{"compound": "amorphous InGaZnO4 of low density (5.24 g/cm³)", "system": "In atom (bonded to 5 O; 3.09 Å from the defect) at interstitial H (charge -1; as H on metal; nearest metals Zn at 1.6 Å, Zn at 2.6 Å, Ga at 2.7 Å, Zn at 3.1 Å and In at 3.1 Å)", "method": "r²SCAN", "remark": "not checked against measurements; a learned potential made the glass; usually not the lowest form at this charge; without the cell's charged background, about 0.2 eV higher per unit of positive charge; with the core hole its sign may differ", "In 1s XPS binding energy shift (initial-state approximation) referenced to the mean of all In sites in the defect-free film [eV]": -0.28, "In 1s binding energy shift in the initial-state approximation, relative to the same atom without the defect [eV]": -0.05}